Crystal & Symmetry & Case & Method & Remark & Result \\
\hline
Mo2S3 & P2_1/m, No. 11 & uniaxial strain ∥ [010]: +1.5% & GFN1-xTB (tight binding) & doubtful: it relaxed to a cell whose proportions differ from the given one's by over 8% & density of states within about 0.2 eV of the Fermi level 0.263 states/eV per atom; energy relative to the unstrained cell 1.153 meV/atom; uniaxial stress, positive in tension 1.576 GPa \\
TiZnF6 & Fm-3m, No. 225 & - & LC-ωPBE & - & calculated band gap 12.3 eV \\